Simulation summary

cubic Nb3Cr in #225, Ti dopant on a Cr site (Ti_Cr), 1 out of 8 by r2SCAN meta-GGA → DOS near EF (about ±0.4 eV) 1.260 states/eV per atom
Sr3In2Sn2 in Immm, Zn substituting for Sn, 1 in 10 by r2SCAN meta-GGA → DOS near EF (about ±0.4 eV) 0.350 states/eV per atom
Rb2SeCl6 in Fm-3m, W substituting for Se, 1 in 4 by N12 (remark: doubtful: it includes the strain energy of another functional's geometry) → ΔE_sub -1.79 eV
trigonal InBSb2(11-20) slab in #156, slab thickness = 8.1 Å by HSE06 hybrid DFT → theoretical band gap Eg 0.65 eV
Mo2C in P-31m by r2SCAN+rVV10 → DOS near EF (about ±0.4 eV) 0.628 states/eV per atom
cubic HfCu4Al in #216, neutral Hf-on-Cu antisite defect (Hf_Cu), supercell size: 48 atoms, reference: pure elements by DFT-LDA (remark: doubtful: it includes the strain energy of another functional's geometry) → formation enthalpy 1.16 eV
rhombohedral Cd5S3Te2(11-20) slab in #160, slab thickness = 8.6 Å by GGA-PBEsol → surface energy 0.26 J/m²
tetragonal Sr2Ir2InSi in #99, Hf dopant on a Sr site (Hf_Sr) (9-fold site), 1 out of 8 by r2SCAN meta-GGA → DOS near EF (about ±0.4 eV) 0.486 states/eV per atom
tetragonal Zr3In2Al in #123 by HSE06 hybrid DFT → volume 20.9 Å^3/atom
orthorhombic Au6Ag5Cu in #71, neutral Cu-on-Ag antisite defect (Cu_Ag) (site 1 of 3), 36-atom simulation cell by r2SCAN meta-GGA → avg. 1NN radial relaxation around the defect (+ outward, − inward) -0.043 Å, largest displacement magnitude among host-lattice atoms 0.060 Å
tetragonal Sr2CuO2ClBr(100) slab in #107, slab thickness = 9.8 Å by vdW-DF3-opt2 (remark: doubtful: it includes the strain energy of another functional's geometry) → surface energy 1.03 J/m²
tetragonal LuFeNO(110) slab in #123, slab thickness = 4.6 Å by r2SCAN meta-GGA → net spin moment 1.00 Bohr magnetons per atom
tetragonal Ti2VO6 in #136, neutral interstitial H atom (H_i), supercell size: 36 atoms, reference: pure elements by GAM (remark: doubtful: it includes the strain energy of another functional's geometry) → formation enthalpy 1.47 eV
YHfNi2Al4 in Amm2 by HSE12 → DOS near EF (about ±0.4 eV) 0.209 states/eV per atom
CuPtBiS3 in P212121 by HSE06 hybrid DFT → theoretical band gap Eg 1.44 eV
Sb4Te3 in R-3m, Se substituting for Te (3-fold site), 8.33% Se by HSE06 hybrid DFT (remark: doubtful: the k-points may have missed a band edge, or a crossing of bands) → theoretical gap between the highest occupied and lowest unoccupied levels 0.050 eV